DFT results

According to r2SCAN+rVV10, a (100) slab in vacuum with 6 cation layers cleaved from bulk θ-Al2O3 (space group C2/m) (indexed on a 11.8 × 2.9 × 5.6 Å cell, 2×1 cell, with 1 × (3 O replaced by 2 N) on each face per 33 Å² cell) (remark: not checked against measurements) has an eff. coordination no., cation layer 1 from the surface, avg. of both faces of 3.8, an eff. coordination no., cation layer 2 from the surface, avg. of both faces of 4.5 and an eff. coordination no., cation layer 3 from the surface, avg. of both faces of 4.9.